Calculated properties

When the band of the Si-O stretch of OH bonded to Hf and Si (one mode per cell) at the reacting site before the step O-HfCl3* + MeNH2 → O-HfCl2(NHMe)* + HCl (earlier: HfCl4 binds at O-H and loses Cl as HCl) on α-cristobalite SiO2(101) surface with 4.9 single silanol groups per nm² (1.6 nm² surface cell) is calculated with rev-vdW-DF2 (remark: not checked against measurements; less sure, as it couples to atoms that were held), the infrared intensity (per cell, field normal to the surface) is 31 km/mol.

When Mn(Ga) in β-Ga2O3 (Ga(oct) site, charge state 0, spin S = 4/2, [defect] = 1 × 10²⁰ cm⁻³, directional average) is calculated with PBEsol (partly with r2SCAN force constants) + T-matrix and Boltzmann transport (remark: the same calculation in r2SCAN missed its lab check; leaves out scattering by the defect's spin or reorientation), the lattice thermal conductivity at 300 K (with only the defect's mass change) is 16.9 W/(m K) and the lattice thermal conductivity at 300 K (with only the defect's force-constant change) is 16.2 W/(m K).

When an O atom (bonded to 2 In and 2 Ga; 3.12 Å from the defect) at an O vacancy holding one H (charge -1; as H on metal; the missing O was bonded to 1 In, 1 Ga and 2 Zn; nearest metals Zn at 1.9 Å, Zn at 2.0 Å, Ga at 2.2 Å, In at 2.2 Å and Ga at 3.4 Å) in amorphous In-Ga-Zn-O (In:Ga:Zn = 1:4:1) is calculated with DFT (r2SCAN) (remark: not checked against measurements; a learned potential made the glass; metals trap two of the electrons, and in HSE06 such forms are almost never as stable as charge +1; includes a lasting rearrangement of the glass; without the cell's charged background, about 0.2 eV higher per unit of positive charge; with the core hole its sign may differ), the initial-state O 1s binding-energy shift (relative to its element's mean in the defect-free film) is 0.43 eV and the initial-state O 1s binding-energy shift (relative to the same atom without the defect) is 0.03 eV.

When a shorted capacitor of wurtzite Al0.67Sc0.33N (0001) on Pt(111) and under W-ended WN(0001) (8 cation planes thick, ordered alloy with zigzag chains of the rarer cation, fcc Pt and NiAs-type WN strained to fit the film, abrupt single-domain model, polarized toward the top interface) is calculated with PBEsol with a finer k-mesh on r2SCAN+rVV10 geometries (remark: the same calculation in HSE06 missed its lab check), the electron barrier (interface that the polarization points away from) is 1.51 eV, the electron barrier (interface that the polarization points toward) is 1.19 eV, the hole barrier (interface that the polarization points away from) is 1.24 eV and the hole barrier (interface that the polarization points toward) is 1.55 eV.

We ran ωB97M-V//r2SCAN+rVV10 on the reaction Hf* + 4 F* + 3 HNMe2(g) → Hf vacancy + HfF(NMe2)3(g) + 3 HF(g) at a top Hf atom (originally bonded to 6 F; already out on the surface, 6.3 Å from its lattice site) on fluorinated m-HfO2(-111) with 18.3 F/nm² (on a reconstructed surface, cell area 1.31 nm²) (remark: r2SCAN+rVV10 missed its lab check on which materials etch; the last uptake includes an O atom's return to its site; the surface has many rebuilt forms, and lower ones may exist; the surface is metastable, as it has a lower form) and found that its overall reaction energy per atom removed is 6.02 eV.

We ran HSE06 at r2SCAN's lattice on Li on Zn's site next to interstitial Li in wurtzite ZnO (P63mc) (charge 0, Cs symmetry, local vibrational mode: the 2nd highest of 8, shared by the defect's Li and Li) (remark: its lab check passed, but had no case like this; the structure may be metastable in r2SCAN) and found that its harmonic wavenumber is 654 cm-1.

When vacancy-mediated migration of Cd in NiAl (Pm-3m) (Al-site substitutional–vacancy pair, vacancy also on the Al site) is calculated with PBEsol on r2SCAN geometries (remark: the same calculation in r2SCAN missed its lab check; an upper bound), the activation energy of diffusion at a fixed vacancy concentration is 1.89 eV.

When V(O)-N(O) in zircon (ZrSiO4) (charge 0, spin 1/2, about Cs symmetry, nucleus: Zr with 7 O at 2.06 to 2.24 Å, 3.76 Å from the atom with the most spin) is calculated with r2SCAN on HSE06 geometries (remark: this charge is never the stable one), the quadrupole coupling eQVzz/h of ⁹¹Zr is -51.2 MHz and the net spin on the atom (in its Voronoi cell) is 0.119 electrons.

When Ti(Mo) in MoP (P-6m2) (chemical potentials bounded by the elemental phases or spontaneous vacancy formation, competing compounds not considered) is calculated with RPBE on r2SCAN geometries (remark: not checked against measurements), the solution energy (Mo-rich, Ti from bulk Ti) is -0.87 eV and the solution energy (P-rich, Ti from bulk Ti) is -2.13 eV.

When a Zn atom (bonded to 4 O; 3.70 Å from the defect) at an O vacancy holding two H (charge +2; as one H on metal and a hydroxyl; the missing O was bonded to 1 In, 1 Ga and 2 Zn; nearest metals Ga at 1.9 Å, Zn at 2.0 Å, In at 2.6 Å, Ga at 3.3 Å and Zn at 3.5 Å) in amorphous In-Ga-Zn-O (In:Ga:Zn = 1:1:4) is calculated with DFT (r2SCAN) (remark: such values missed their lab check; a learned potential made the glass; the structure isn't a minimum in HSE06), the quadrupole coupling C_Q of ⁶⁷Zn is 35.9 MHz and the field-gradient asymmetry η is 0.48.

When rocksalt Al0.75Sc0.25N co-doped with 2.08% Be on the cation sublattice and 2.08% O on the anion sublattice (fully relaxed Al35Sc12BeN47O supercell, one special quasi-random structure) is calculated with HSE06 on r2SCAN+rVV10 geometries (remark: the same calculation in r2SCAN+rVV10 missed its lab check), the energy relative to the wurtzite phase is 169.2 meV per formula unit.

We ran DFT (r2SCAN) on Mg(Ru) in Ru (P63/mmc) (96-atom host supercell) and found that its Bader charge of Mg is 1.54 e, its shortest Mg-Ru distance is 2.69 Å, its displacement of Mg off the lattice site is 0.00 Å, its coordination number of Mg is 12, its relaxation volume is 2.3 Å³ and its lowest principal value of the elastic dipole tensor is 3.5 eV.